Simulation summary

Cs4N6BrCl (Cmmm) / PET-MAD-S 1.6 (machine-learned potential) / bulk modulus: 17 GPa
Ca3Zn2Si4 (001) surface (C2/m), 16.2-Å-thick slab / r²SCAN / density of states within about 0.2 eV of the Fermi level: 0.406 states/eV per atom
barium orthogermanate (Ba2GeO4) (I4/mmm), substitutional Na impurity at the Ba site, 1-in-10 replacement / GGA-PBEsol / net spin moment of the cell: 0.980 μB / largest spin moment on one atom: 0.055 μB
Ba2Zn6Sn3 (P31m), La substituting for Ba, 1 in 6 / optB86b-vdW / density of states within about 0.4 eV of the Fermi level: 0.276 states/eV per atom